Q: What does DFT-r2SCAN give for Ti$_4$WMn$_5$ (space group No. 123)?
A: The second-order elastic constant C$_{11}$ is 327 GPa, the second-order elastic constant C$_{12}$ is 84.4 GPa, the second-order elastic constant C$_{13}$ is 71.9 GPa, the second-order elastic constant C$_{33}$ is 282 GPa, the second-order elastic constant C$_{44}$ is 67.7 GPa and the second-order elastic constant C$_{66}$ is 74.7 GPa.

Q: What does DFT-r2SCAN give for CaPd$_2$O$_4$ (space group No. 88)?
A: The second-order elastic constant C$_{11}$ is 128 GPa, the second-order elastic constant C$_{12}$ is 89.8 GPa, the second-order elastic constant C$_{13}$ is 76.0 GPa, the second-order elastic constant C$_{33}$ is 258 GPa, the second-order elastic constant C$_{44}$ is 54.9 GPa and the second-order elastic constant C$_{66}$ is 45.6 GPa.

Q: What does DFT-r2SCAN give for YScRh$_4$Ga$_2$ (space group No. 123)?
A: The second-order elastic constant C$_{11}$ is 257 GPa, the second-order elastic constant C$_{12}$ is 119 GPa, the second-order elastic constant C$_{13}$ is 122 GPa, the second-order elastic constant C$_{33}$ is 248 GPa, the second-order elastic constant C$_{44}$ is 69.3 GPa and the second-order elastic constant C$_{66}$ is 78.7 GPa.

Q: What does DFT-r2SCAN give for NbCo$_6$Al$_5$ (space group No. 65)?
A: The second-order elastic constant C$_{44}$ is 130 GPa, the second-order elastic constant C$_{55}$ is 135 GPa and the second-order elastic constant C$_{66}$ is 78.2 GPa.

Q: What does DFT-r2SCAN give for BaCu$_2$SnS$_4$ (space group No. 5)?
A: The second-order elastic constant C$_{11}$ is 67.9 GPa, the second-order elastic constant C$_{12}$ is 41.5 GPa, the second-order elastic constant C$_{13}$ is 22.2 GPa, the second-order elastic constant C$_{22}$ is 94.8 GPa, the second-order elastic constant C$_{23}$ is 21.3 GPa and the second-order elastic constant C$_{33}$ is 45.6 GPa.

Q: What does r2SCAN+rVV10 give for GeSbSe (space group No. 12)?
A: The second-order elastic constant C$_{11}$ is 38.4 GPa, the second-order elastic constant C$_{12}$ is 9.9 GPa, the second-order elastic constant C$_{13}$ is 9.4 GPa, the second-order elastic constant C$_{22}$ is 77.2 GPa, the second-order elastic constant C$_{23}$ is 16.6 GPa and the second-order elastic constant C$_{33}$ is 52.1 GPa.

Task: estimate the DFT-r2SCAN result for BaCu$_2$SiSeS$_3$ (space group No. 1).
Answer: second-order elastic constant C$_{11}$ 75.7 GPa, second-order elastic constant C$_{12}$ 43.3 GPa, second-order elastic constant C$_{13}$ 22.3 GPa, second-order elastic constant C$_{22}$ 106 GPa, second-order elastic constant C$_{23}$ 22.1 GPa and second-order elastic constant C$_{33}$ 47.0 GPa

Task: estimate the DFT-r2SCAN result for Y$_3$Al$_3$Sn$_2$ (space group No. 63).
Answer: second-order elastic constant C$_{11}$ 113 GPa, second-order elastic constant C$_{12}$ 56.3 GPa, second-order elastic constant C$_{13}$ 61.1 GPa, second-order elastic constant C$_{22}$ 142 GPa, second-order elastic constant C$_{23}$ 14.6 GPa and second-order elastic constant C$_{33}$ 126 GPa